Simulation summary

formula	space group	system	functional	remark	P 2p binding-energy shift from the defect-free crystal in the initial-state approximation (average of 3 atoms 3.2 Å from the defect center) [eV]	In 3d binding-energy shift from the defect-free crystal in the initial-state approximation (average of 3 atoms 3.4 Å from the defect center) [eV]	P 2p binding-energy shift from the defect-free crystal in the initial-state approximation (average of 2 atoms 4.3 Å from the defect center) [eV]	In 3d binding-energy shift from the defect-free crystal in the initial-state approximation (average of 6 atoms 4.4 Å from the defect center) [eV]	P 2p binding-energy shift from the defect-free crystal in the initial-state approximation (average of 3 atoms 5.1 Å from the defect center) [eV]
zinc-blende InP	F-43m	Sn on In's site next to a vacancy of P, charge +2	r²SCAN	such values missed their lab check, which had only other elements; one k-point can split like atoms by about 0.3 eV	0.54	1.08	0.59	0.40	0.63